Simulation summary

Compound; Symmetry; System; Theory; Remark; Result
TlHfO(AsO4); P41; -; r²SCAN; -; net magnetic moment μ 0.0 Bohr magnetons per atom
SrPtO3; Pnma; -; r²SCAN; -; "crystal density 8.77 g/cc; formation energy with respect to competing phases 59 meV/atom; energy of cohesion 4.84 eV/atom"
Cs3MoO5; Ibam; (010) facet, on: anion; r2SCAN+U; -; H adsorption energy at an anion site -2.58 eV
KIrO2; P63/mmc; -; HSE06; -; calculated E_g 3.4 eV
SrCdB2O5; P21/c; (100) facet; r²SCAN; -; surface energy σ 0.5 J/m2
tetragonal Rh2MnSb; -; -; r²SCAN; -; compression modulus 183 GPa
ordered Sr0.5Ca0.5PbO3; R3; -; r²SCAN; -; net magnetic moment μ 0.0 Bohr magnetons per atom
Zr6Pd7Al16; Fm-3m; -; r²SCAN; -; average volume per atom 17 A^3/atom
Bi2OS2; P4/nmm; -; rev-vdW-DF2; -; "crystal density 7.51 g/cc; formation energy with respect to competing phases -7 meV/atom"
Cd4(NO3)F7; C2/m; (001) surface; r2SCAN+rVV10; -; "semi-local DFT ionization potential (IP) 8.31 eV; χ (semilocal DFT) 6.69 eV"
InW2N3; P-6m2; -; r2SCAN+rVV10; -; "crystal density 12.27 g/cc; formation energy with respect to competing phases 1 meV/atom; energy of cohesion 6.15 eV/atom; N(E_F) 0.23 per eV per atom"
defect chalcopyrite cadmium indium telluride; I-4; copper interstitial defect; r2SCAN+rVV10; -; "excess volume of the cell with one added Cu atom over the pristine cell 19.7 Å³; change in the cell's net magnetic moment due to a single copper interstitial 0.00 μ_B"
NaMg2GaTe4; Pc; -; r2SCAN+rVV10; -; net magnetic moment μ 0.0 Bohr magnetons per atom
BaSb2O4; C2/m; -; r²SCAN; -; net magnetic moment μ 0.0 Bohr magnetons per atom
alpha-silver metavanadate; C2/c; -; r2SCAN+U; -; net magnetic moment μ 0.0 Bohr magnetons per atom
SnTe2 (tin ditelluride); P-3m1; -; r²SCAN; -; "crystal density 6.20 g/cc; formation energy with respect to competing phases 25 meV/atom; energy of cohesion 2.76 eV/atom; N(E_F) 0.36 per eV per atom"
ordered SnSe0.75S0.25; Pm; -; r2SCAN+rVV10; -; average volume per atom 27 A^3/atom
LaCo4Ga; Cmmm; -; r²SCAN; -; average volume per atom 15 A^3/atom
Sc3SbO7; C2221; -; r²SCAN; -; "elongation ratio of the Wulff shape 1.16; flatness of the Wulff polyhedron 1.12; Wulff area ratio A_{hkl}/A_total for the dominant form 57 %; mean specific surface energy of the Wulff polyhedron 1.10 J/m2; E_f of a 5 nm nanoparticle -2.987 eV/atom; sphericity (Wulff construction) 0.86"
Mg15BeSnSi15As24P8; P1; (-122) facet; r²SCAN; -; surface energy σ 0.8 J/m2
SrTh3CN3; R3m; (01-18) facet; r²SCAN; on the first side of (01−18), next to C and Th; H2 dissociated-state energy with the fragments next to each other (r2SCAN meta-GGA) -0.78 eV
Li2HfN2; P63/mmc; -; PBEsol; -; "G-modulus 62 GPa; Young modulus 161 GPa"
K7Sc15S18; P-3; -; r2SCAN+rVV10; the magnetic order is undecided; net magnetic moment μ 0.0 Bohr magnetons per atom
RbAgZrTeSe2; Cmcm; (010) surface; r2SCAN+rVV10; -; work function 1.9 eV